DFT results

crystal, symmetry, system, theory, remark, result
α-NiMoO4, C2/m, +2.4% biaxial strain in the (001) plane, HISS, -, magnetic moment per atom 0.33 μB/atom
HfNbS4, P-3m1, -, r2SCAN+rVV10, -, volume per atom 20.9 A^3/atom
Bi2Sc2Rb2S, "I4/mmm, No. 139", -, GGA-PBEsol, -, formation energy per atom -1.01 eV per atom
GaAlCoY, "Cmc2_1, No. 36", -, TM, doubtful: it includes the strain energy of another functional's geometry, formation energy per atom -0.55 eV per atom
C13H6Te12, P-1, -, HSE06+D3(BJ), doubtful, calculated band-gap energy 0.22 eV
Pt7Co, "Fm-3m, No. 225", +1% (001) biaxial strain, HSE, doubtful, volume per atom 15.0 A^3/atom
Al2FeMn4O, "P-3m1, No. 164", -, r²SCAN, -, DOS near E_F (about ±0.2 eV) 0.511 states/eV per atom; DOS spin polarization near E_F -51.86 %; highest spin moment of any atom 3.859 Bohr magnetons
PbCa2Ba, "Cmcm, No. 63", -, GGA-PBEsol, -, DOS near E_F (about ±0.2 eV) 0.606 states/eV per atom; Voigt–Reuss–Hill shear modulus 11.77 GPa; Young's modulus (Voigt–Reuss–Hill average) 29.94 GPa; ν_VRH 0.272; longitudinal wave speed c_L in a polycrystal 2.882 km s⁻¹; transverse elastic wave velocity in the polycrystal 1.613 km s⁻¹